Compound & Space group & Case & Theory & Remark & Energy relative to the P3m1 ordering with 17% unlike pairs [meV per atom] \\
\hline
trigonal magnesium zinc oxide (MgZnO₂) & P3m1 & P3m1 order with 33% unlike pairs & DFT-PBEsol & - & -3.953 \\
trigonal gallium aluminum nitride (GaAlN₂) & P3m1 & P3m1 order with 33% unlike pairs & DFT (LDA) & doubtful: it includes the strain energy of another functional's geometry & 0.804 \\
hexagonal scandium gallium nitride (Sc₂GaN₃) & P6₃/mmc & - & DFT-r2SCAN & - & -0.255 \\
CuPt-ordered In₂PAs & - & - & DFT-HSE06 & doubtful: it includes the strain energy of another functional's geometry & 0.345 \\
hexagonal Ga₃PAs₂ & P6₃mc & - & GFN1-xTB (tight binding) & - & -2.566 \\
In4Se3S & P3m1 & P3m1 order with 0% unlike pairs & DFT (LDA) & doubtful: it includes the strain energy of another functional's geometry & -0.270 \\
hexagonal gallium aluminum antimonide (Ga₂AlSb₃) & P6₃mc & - & r2SCANh & doubtful: it includes the strain energy of another functional's geometry & 0.996 \\